{"formula": "orthorhombic CaSnO₃", "sg": "Pnma", "xc": "HSE06", "net magnetic moment [μB per atom]": 0.0}
{"formula": "Ge2ON2", "sg": "Cmc21", "xc": "HSE06", "net magnetic moment [μB per atom]": 0.0}
{"formula": "tetragonal Ba₃Ir₂Zn₇", "sg": "I4/mmm", "xc": "r²SCAN+rVV10", "net magnetic moment [μB per atom]": 0.0}
{"formula": "tetragonal Sr₃Ta₂O₇", "sg": "I4/mmm", "xc": "HSE06", "net magnetic moment [μB per atom]": 0.0}
{"formula": "(H3O)4RhHfF12", "sg": "P-1", "xc": "r²SCAN+rVV10", "remark": "the magnetic order is undecided", "net magnetic moment [μB per atom]": 0.0}
{"formula": "orthorhombic Tb₂SnS₅", "sg": "Pbam", "xc": "r²SCAN+rVV10", "remark": "4f moments left out", "net magnetic moment [μB per atom]": 0.0}
{"formula": "chalcopyrite ZnGeAs2", "sg": "I-42d", "xc": "r2SCAN", "net magnetic moment [μB per atom]": 0.0}
{"formula": "triclinic Cu₄In₃AlSe₈", "sg": "P1", "xc": "r²SCAN+rVV10", "net magnetic moment [μB per atom]": 0.0}
{"formula": "tetragonal HfZr₂Pt₉", "sg": "P4/mmm", "xc": "r2SCAN", "net magnetic moment [μB per atom]": 0.0}
{"formula": "orthorhombic Ir₂Ga", "sg": "Pnma", "xc": "r2SCAN", "net magnetic moment [μB per atom]": 0.0}
{"formula": "spinel MgRh₂O₄", "xc": "r2SCAN", "net magnetic moment [μB per atom]": 0.0}
{"formula": "trigonal Zr₆CO₂", "sg": "P3̄1m", "xc": "r2SCAN", "net magnetic moment [μB per atom]": 0.0}
{"formula": "TaNb8Mo7O32", "sg": "Fmmm", "xc": "r²SCAN+U", "remark": "the magnetic order is undecided", "net magnetic moment [μB per atom]": 0.1}
{"formula": "monoclinic Sr₇CaTi₆Ir₂O₂₄", "sg": "P2", "xc": "HSE06", "net magnetic moment [μB per atom]": 0.0}
{"formula": "monoclinic K₃Au₃Ga", "sg": "C2/m", "xc": "r2SCAN", "net magnetic moment [μB per atom]": 0.0}
{"formula": "orthorhombic PuPdAl", "sg": "Imma", "xc": "r2SCAN", "net magnetic moment [μB per atom]": 0.0}
{"formula": "orthorhombic SrAl₂O₄", "sg": "Pnma", "xc": "r2SCAN", "net magnetic moment [μB per atom]": 0.0}
{"formula": "trigonal Mg₂Ga₂Se₅", "sg": "P3̄m1", "xc": "r²SCAN+rVV10", "net magnetic moment [μB per atom]": 0.0}
{"formula": "cubic AlSb", "sg": "F4̄3m", "xc": "HSE06+D3", "net magnetic moment [μB per atom]": 0.0}
{"formula": "Lu2IrIn", "sg": "Fm-3m", "xc": "r²SCAN+rVV10", "net magnetic moment [μB per atom]": 0.0}
{"formula": "monoclinic Ca₃NiSn₃", "sg": "C2/m", "xc": "r2SCAN", "net magnetic moment [μB per atom]": 0.0}
{"formula": "K2Ni12As7", "sg": "P-6", "xc": "r2SCAN", "net magnetic moment [μB per atom]": 0.0}
{"formula": "orthorhombic Rb₃PS₄", "sg": "Pnma", "xc": "r²SCAN+rVV10", "net magnetic moment [μB per atom]": 0.0}
{"formula": "monoclinic CaZn₂Si₂", "sg": "C2/m", "xc": "r²SCAN+rVV10", "net magnetic moment [μB per atom]": 0.0}
{"formula": "monoclinic Co₂ZnB", "sg": "C2/m", "xc": "PBEsol", "net magnetic moment [μB per atom]": 0.0}
{"formula": "rhombohedral Ba₂PtAl", "sg": "R3m", "xc": "optB86b-vdW", "net magnetic moment [μB per atom]": 0.0}
{"formula": "orthorhombic Pd₅In₃", "sg": "Pbam", "xc": "r2SCAN", "net magnetic moment [μB per atom]": 0.0}
{"formula": "NbSn2", "sg": "Fddd", "xc": "r2SCAN", "net magnetic moment [μB per atom]": 0.0}
{"formula": "Cu16MgCd7O32", "sg": "I-4", "xc": "r²SCAN+U", "net magnetic moment [μB per atom]": 0.0}
{"formula": "monoclinic BiZn₈In₇Al₈O₃₂", "sg": "C2/m", "xc": "r²SCANh", "net magnetic moment [μB per atom]": 0.0}
{"formula": "rhombohedral BiSb₃S₆", "sg": "R3m", "xc": "r²SCAN+rVV10", "net magnetic moment [μB per atom]": 0.0}
{"formula": "orthorhombic Y₃CoAl₃", "sg": "Imm2", "xc": "r2SCAN", "net magnetic moment [μB per atom]": 0.1}